First-principles data

orthorhombic Fe3O4 in Amm2 | r²SCAN | lattice constant a 9.841 Å | lattice constant b 2.781 Å | lattice constant c 9.833 Å
In2NAs in Pmc21, neutral In vacancy (site 1 of 2), 32-atom cell | r2SCAN+SOC | density of states within about 0.4 eV of the Fermi level 0.295 states/eV per atom
triclinic CaGe2O5 in P-1, Rh substituting for Ge (Rh_Ge) (site 1 of 3), 1/8 substitution | mBEEF | net spin moment of the cell 1 μB | largest spin moment on one atom 0.549 μB
MgYAuAg in F-43m, (110) surface, 9.7 Å film | MS1 (remark: doubtful) | density of states within about 0.2 eV of the Fermi level 0.682 states/eV per atom
As4S3Te3 in Cm | rev-vdW-DF2 | lattice constant a 18.87 Å | lattice constant b 3.862 Å | lattice constant c 6.818 Å | density 5.256 g/cm³ | mean distance to the nearest neighbour 2.578 Å | β of the conventional cell 97.93 °
cubic Ba4SO3 in P-43m | WC (remark: doubtful: it includes the strain energy of another functional's geometry) | energy of mixing from BaO and BaS in the F-43m structure 47.12 meV/atom
monoclinic La3Ag5Zn6 in C2/m, neutral Zn monovacancy (V_Zn) (6-fold site), 28-atom supercell, referenced to the pure elements | HSE (remark: doubtful: it includes the strain energy of another functional's geometry) | defect formation energy 0.8 eV
hexagonal Ti6Cd2P in P-62m | GGA-PBEsol | density of states within about 0.4 eV of the Fermi level 1.355 states/eV per atom
TiCoRhAl in I-4m2 | HSE | density of states within about 0.4 eV of the Fermi level 0.243 states/eV per atom | spin polarisation near the Fermi level 98.91 % | largest spin moment on one atom 1.605 μB
monoclinic Ti3B4 in C2/m, S substituting for B (S_B) (9-fold site), 1/20 substitution | HSE | density of states within about 0.4 eV of the Fermi level 0.234 states/eV per atom
TiSiSb, (100) thin film, thickness ≈ 9 Å, indices referred to the ordered cell, Hf substituted for the outermost Ti | GGA-PBEsol | density of states within about 0.2 eV of the Fermi level 0.673 states/eV per atom
triclinic CoPd2Ge7Sb in P1 | r²SCAN | energy of formation 0.0 eV per atom
monoclinic MoAl4 in Cm | GGA-PBEsol | density of states within about 0.4 eV of the Fermi level 0.361 states/eV per atom
cubic BaSi2, neutral interstitial Ag atom (Ag_i), supercell of 48 atoms | r²SCAN | calculated gap between filled and empty levels 0.000 eV
D022 HfGa3, Sn substituting for Ga (Sn_Ga) (site 2 of 2), 1/27 substitution | TM | density of states within about 0.4 eV of the Fermi level 0.260 states/eV per atom
monoclinic Na2MnNiO4 in P2/m, neutral Mn monovacancy (V_Mn), 32-atom supercell, referenced to the pure elements | HSE (remark: doubtful: it includes the strain energy of another functional's geometry) | defect formation energy 7.9 eV
RuNbO4 in P-421m | HSE | volume 11 Å³ per atom
MgAg2Cu in Fm-3m, (110) surface, 4.4 Å film | GGA-PBEsol | surface energy 1.1 J/m²
rhombohedral CBiO3 in R-3m, atomically thin sheet, 2-layer | SevenNet-l3i5+D3(BJ) (machine-learned potential) | cleavage energy 0.5 J/m²
Ca2RhPt3Si4 in P-4m2, neutral Pt vacancy (4-fold site), 40-atom cell, from the pure elements | PET-MAD-S 1.6 (machine-learned potential) | defect formation energy 2.8 eV
Pb4SSeTe2 in Pm | revPBE0 | calculated widest gap near the Fermi level 1.314 eV | calculated gap between filled and empty levels 1.314 eV
MnRu5Al10 in I4mm | r²SCAN | density of states within about 0.4 eV of the Fermi level 0.303 states/eV per atom | spin polarisation near the Fermi level -24.82 % | largest spin moment on one atom 3.052 μB
monoclinic CsTiTeSe in Cc | HSE | transverse speed of sound in a polycrystal 1.120 km/s | elastic Debye temperature 108.8 K
tetragonal VCr2Mn(100) in I4/mmm, 10.0-Å-thick slab | optB86b-vdW | density of states within about 0.2 eV of the Fermi level 0.993 states/eV per atom
trigonal YbMgSn in P31m, Ga substituting for Sn (Ga_Sn) (next to 3 Mg and 6 Yb), 1/9 substitution | r²SCAN | change in volume per atom -1.334 %
spinel GeCu2O4 in I41/amd, Nb substituting for Cu, 1 in 8 | SOGGA (remark: doubtful) | net spin moment of the cell 0.372 μB | largest spin moment on one atom 0.554 μB
CrCo5As in P4/mmm, neutral As-on-Co antisite (12-fold site), 28-atom cell, from the pure elements | MS0 (remark: doubtful: it includes the strain energy of another functional's geometry) | defect formation energy 1.6 eV
rhombohedral CoSnF6 in R-3, Fe substituting for Co (Fe_Co), 1/4 substitution | PBEsol+DMFT | largest lasting moment of a d shell in the paramagnet 3.908 μB | largest instantaneous moment of a d shell 3.920 μB
Sc4AsSe4 in I4/m | HISS | calculated band gap 0.0 eV
hexagonal Ti2TaCu6(11-20) in P6/mmm, 10.9-Å-thick slab | SG4 | density of states within about 0.2 eV of the Fermi level 0.761 states/eV per atom
α′-Ag3In in Pm-3m, Bi substituting for In, 1 in 8 | r2SCAN+SOC (remark: doubtful) | density of states within about 0.4 eV of the Fermi level 0.317 states/eV per atom
rhombohedral BaPtGa2 in R-3m, Y substituting for Ba (Y_Ba), 1/8 substitution | MS-PBEl (remark: doubtful: it includes the strain energy of another functional's geometry) | substitution energy 0.1 eV